Simulation summary

Crystal & Space group & Theory & Remark & Formation enthalpy [eV/atom] \\
\hline
tetragonal Zr$_2$Ge$_2$TeO & P4mm & DFT (PBEsol) & doubtful: it includes the strain energy of another functional's geometry & -1.1 \\
GaB2P3 & P3m1 & PET-MAD-S 1.6 (machine-learned potential) & - & -0.3 \\
trigonal SnSi$_3$C$_2$Ge$_2$ & P3m1 & DFT (PBE) & - & 0.2 \\
tetragonal TaTiSr$_2$O$_6$ & P4/mmm & optB88-vdW & - & -3.5 \\